Calculated properties

We ran r2SCAN+rVV10 on an N atom (in C4H13HfN2O; bonded to 2 C and Hf; one of 2 alike) of the adsorbed product of the step O-Hf(C5H5)(NMe2)2* + H2O → O-Hf(NMe2)2(OH)* + CpH (earlier: HfCp(NMe2)3 binds at O-H and loses NMe2 as HNMe2) on SiO2(101) (α-cristobalite, single SiOH: 4.9 nm⁻²) (coverage 0.61 per nm²) (remark: the product may have lower forms) and found that its nitrogen–carbon bond length is 1.45 Å, its nitrogen–hafnium bond length is 2.01 Å and its height z (z = 0 at the top heavy atom of the adsorbate-free surface) is 2.5 Å.